SrNiGe3 (I4mm), neutral vacant strontium site, relative to the pure elements, supercell of 25 atoms / r2SCAN+SOC (remark: doubtful: it includes the strain energy of another functional's geometry) / formation energy E_f 3.27 eV
LaAgOSe (P4/nmm), neutral hydrogen interstitial defect, relative to the pure elements, supercell of 32 atoms / r2SCAN / formation energy E_f 2.29 eV
In3Al5P6Sb2 (Cm), neutral vacant indium site (site 1 of 3), relative to the pure elements, supercell of 48 atoms / WC (remark: doubtful: it includes the strain energy of another functional's geometry) / formation energy E_f 2.83 eV
PdAu (C2/m), neutral vacant gold site, supercell size: 36 atoms, chemical potential limit: Pd-rich / PBEsol / formation energy E_f 1.33 eV